[r²SCAN with the gap of HSE06, with independent particles] GaAl4Sb5 [I-4]: highest principal refractive index n_max (1310 nm) = 3.35
[r²SCAN+U] monoclinic cobalt tantalum rhenium oxide (CoTaRe2O5) [Pm]: net magnetization = 0.00 Bohr magnetons per atom
[r²SCAN+U] tetragonal germanium oxide [I4/m], no spin: bulk modulus K = 148 GPa; vs measured: GeO2 (rutile type, P42/mnm): bulk modulus = 265 GPa (K' fixed at 4, high-pressure X-ray diffraction)
[G₀W₀@r²SCAN] Tl2SnSb3O12 [P312]: G0W0 band narrowing at the Fermi level (r2SCAN starting point) = -9 %, G0W0 occupied bandwidth (r2SCAN starting point) = 2.33 eV, G0W0 quasiparticle weight at the Fermi level (r2SCAN starting point) = 0.63
[r²SCAN+rVV10] orthorhombic bismuth molybdenum telluride (BiMo3Te3) [Imma], (102) facet: E_surf = 0.28 J/m2
[DFT (r2SCAN)] tetragonal iron nickel hydride (Fe2NiH) [I4mm]: formation energy = -0.01 eV per atom
[hybrid DFT (HSE06)] PbAl6P6Se2S24 [P1]: theoretical minimum vertical gap between the valence and conduction bands = 2.29 eV
[r²SCAN+rVV10] tetragonal platinum telluride (Pt8Te) [I4/mmm]: net magnetization = 0.00 Bohr magnetons per atom